Computed values

When a vacuum-separated ZrO2 (011) slab containing 8 cation planes and constructed from the non-centrosymmetric orthorhombic structure (space group Pca2_1) (polar axis c, with 1 × (O replaced by 2 Cl) on each face per 38 Å² cell, faces named by its polarization as cut) is calculated with r2SCAN+rVV10 (remark: not checked against measurements; the film left that phase as it relaxed, and what it became depends on the search), the mean bond length in cation layer 7 (counted from the polarization's positive face) is 2.180 Å and the mean bond length in cation layer 8 (counted from the polarization's positive face) is 2.165 Å.
When a vacuum-separated Hf0.5Zr0.5O2 (011) slab containing 8 cation planes and constructed from the non-centrosymmetric orthorhombic structure (space group Pca2_1) (polar axis c, Hf and Zr in alternate planes, with 1 HF taken up on each face per 37 Å² cell) is calculated with r2SCAN+rVV10 (remark: not checked against measurements; it may have no barrier to the lower form; only metastable), the mean bond length in cation layer 7 (counted from the polarization's positive face) is 2.126 Å and the mean bond length in cation layer 8 (counted from the polarization's positive face) is 2.085 Å.
We ran r2SCAN+rVV10 on a free-standing (101) film of 8 cation layers cut from polar orthorhombic (Pca21) HfO2 (polar axis c, 1×2 cell, with 1 × (F⁻ added on the positive face and O replaced by F on the negative face) per 73 Å² cell) (remark: not checked against measurements) and found that its mean bond length in cation layer 7 (counted from the polarization's positive face) is 2.120 Å and its mean bond length in cation layer 8 (counted from the polarization's positive face) is 2.065 Å.